Computed values

With DFT-r2SCAN, we obtain for an O atom (bonded to 1 In, 1 Ga and 1 Zn; 2.42 Å from the defect) at interstitial H (charge +1; as a hydroxyl; nearest metals Ga at 2.4 Å, Zn at 2.5 Å, Zn at 2.7 Å, Zn at 2.8 Å and Ga at 3.0 Å) in amorphous InGaZnO4 (remark: not checked against measurements; a learned potential made the glass; without the cell's charged background, about 0.2 eV higher per unit of positive charge; with the core hole its sign may differ) an initial-state O 1s core-level shift (CLS) from the mean O binding energy in the defect-free film of 0.10 eV and an initial-state chemical shift of the O 1s XPS binding energy from the same atom's defect-free value of 0.12 eV.